According to r2SCAN+U, Co1 O24 P6 Sb3 [P1, #1] has a Co atomic magnetic moment μ(Co) of 3.14 μB.
At the hybrid DFT (HSE06) level, usovite-type Ba2CaCuCr2F14 shows a calculated smallest valence-to-conduction band separation at the same k-point of 4.49 eV.